First-principles data

When Rb2PdBrCl3 (space group #38) is calculated with r2SCAN+SOC, the energy separation between the VBM and the split-off band is 0.23 eV, the spin-splitting energy ΔE (VB) is 0.00 meV and the energy separation of the spin-split conduction bands is 0.00 meV. We ran r2SCAN+rVV10 on BaY2Se3 (space group #164) and found that its Ba 5p orbital occupancy per atom is 6.0, its DOS-weighted average of E − EF over occupied Ba 5p states is -14.56 eV, its Y 4d orbital occupancy per atom is 2.1, its Se 4p orbital occupancy per atom is 4.8 and its DOS-weighted average of E − EF over occupied Se 4p states is -4.70 eV. When Ag2Cr3NbS8 (space group #17) is calculated with r2SCAN shifted to the HSE06 gap, the static refractive index n(0) is 3.57, the electronic dielectric constant is 12.8, the n at 589 nm is 3.12, the long-wavelength birefringence is 0.177, the birefringence at 589 nm is 0.119 and the threshold energy for direct absorption of 1 per micrometer is 0.78 eV. We ran r2SCAN on Cu2V7S12 (space group #2) and found that its EFG tensor eigenvalue Vzz for Cu is 1.71 ×10²¹ V/m², its Cu quadrupolar asymmetry parameter ηQ is 0.85, its Cu NQCC (absolute value) is 9.12 MHz and its highest ν_NQR(Cu) is 5.08 MHz. We ran r2SCAN+rVV10 on NaTl2InI4 (space group #10) and found that its EFG tensor eigenvalue Vzz for Na is 0.058 ×10²¹ V/m², its Na quadrupolar asymmetry parameter ηQ is 0.32, its Na NQCC (absolute value) is 0.146 MHz, its highest ν_NQR(Na) is 0.074 MHz, its EFG tensor eigenvalue Vzz for In is -0.66 ×10²¹ V/m² and its In quadrupolar asymmetry parameter ηQ is 0.84. When Ca2BiSbO6 (space group #148) is calculated with r2SCAN, the ab-plane effective electron mass is 0.63 mₑ and the electron effective mass along the c axis is 0.60 mₑ. When Sc5Al2As (space group #140) is calculated with r2SCAN, the As NQCC (absolute value) is 60.2 MHz and the highest ν_NQR(As) is 30.1 MHz. We ran r2SCAN+SOC on K2CaMnBr6 (space group #148) and found that its magnetic anisotropy constant K is -0.012 MJ/m³ and its magnetic anisotropy energy (MAE) is -0.023 meV per magnetic atom. When InTe2 (space group #12) is calculated with r2SCAN+rVV10, the absorptive part of the interband relative permittivity at 3 eV is 14 and the absorptive part of the interband relative permittivity at 5 eV is 11. We ran r2SCAN+U on VO2 (vanadium dioxide) (space group #62) and found that its mean V Bader volume is 8.0 Å³ and its mean O Bader volume is 16.5 Å³. We ran r2SCAN+rVV10 on K2MgSnCl6 (space group #14) and found that its centre of gravity of the occupied Cl 3p states with respect to the top of the valence band is -2.34 eV. When SmGa6 (space group #125) is calculated with r2SCAN, the mean atomic volume is 19.3 Å³/atom. We ran r2SCAN+U shifted to the HSE06 gap on Mg30CoTiO32 (space group #123) and found that its static refractive index n(0) is 1.75, its electronic dielectric constant is 3.08, its n at 589 nm is 1.79, its long-wavelength birefringence is 0.052, its birefringence at 589 nm is 0.097 and its threshold energy for direct absorption of 1 per micrometer is 2.79 eV. We ran r2SCAN on Y6C2PS3 (space group #12) and found that its spectral extent of optical hyperbolicity is 0.00 eV and its interband ε2 averaged over 800–2500 nm is 0.72. When CeNiSb2 (space group #11) is calculated with r2SCAN, the mean Ce Bader volume is 21.4 Å³, the mean Ni Bader volume is 14.3 Å³ and the mean Sb Bader volume is 29.5 Å³. We ran r2SCAN on Ti2CoNi (space group #123) and found that its real part of the dielectric constant at a wavelength of 633 nm is 4.4 and its Im(ε) at 633 nm is 14.